* Ca2ZrPd9 [P4/mmm], neutral Zr interstitial, 24-atom cell, from the pure elements: hybrid DFT (HSE06) (remark: doubtful: it includes the strain energy of another functional's geometry) formation energy E_f 1.8 eV
* ZnPd₆Nb [P4/mmm], neutral Nb-on-Zn antisite defect (Nb_Zn), periodic cell with 32 atoms: DFT (r2SCAN) average outward breathing displacement of the defect's nearest neighbours -0.018 Å, displacement d_max of the most displaced host atom 0.036 Å
* Co₇Ti₄Ge₃Si₃ [R3m], neutral Ge-on-Co antisite defect (Ge_Co) (6-fold site), periodic cell with 34 atoms: DFT (r2SCAN) electronic density of states near the Fermi level (within about 0.4 eV) 0.731 states/eV per atom
* Co₂TiSi, (110) thin film, ~8 Å thick, outermost Co replaced by Ni: SOGGA electronic density of states near the Fermi level (within about 0.2 eV) 0.759 states/eV per atom, spin polarisation of the electronic states near the Fermi level 12.20 %
* SrNi2Ga2 [P4/nmm]: DFT (r2SCAN) volume 18 Å³/atom
* antiperovskite TlCa₃N, neutral Ca-on-Tl antisite defect (Ca_Tl), periodic cell with 40 atoms: revTPSS (remark: doubtful) electronic density of states near the Fermi level (within about 0.4 eV) 0.618 states/eV per atom
* ZrMo4, (100) film, about 7 Å thick ({210} on the underlying cubic axes): DFT (PBEsol) vacuum work function 4.4 eV
* PtHf₂Ge₂ [C2/m], (010) slab, 8.1 Å thick film: BEEF-vdW (remark: doubtful: it includes the strain energy of another functional's geometry) E_surf 1.8 J/m²
* AlIn₆ScN₈ [C2/m], Cd incorporated on the In sublattice (Cd_In) (site 2 of 3), 1-in-12 replacement: PBE0 (remark: doubtful: the moment doesn't fit the electron count, so bands are partly filled on this k-mesh) computed max. energy gap near E_F 1.235 eV, computed energy of the lowest unoccupied state relative to the highest occupied state 0.000 eV, total spin moment per cell 0.500 Bohr magnetons, maximum local spin moment 0.120 Bohr magnetons
* ferrous tantalate (FeTa₂O₆) [C2/m], (010) slab, 7.5 Å thick film: DFT (r2SCAN) magnetic moment 0.4 μB per atom
* Ni₃PtPd [Pm]: hybrid DFT (HSE06) computed E_g 0.0 eV
* Sr3Ga2O6 [I4/mmm]: SevenNet-l3i5 (machine-learned potential) (remark: without LO-TO splitting) highest Γ-point phonon frequency 619 cm-1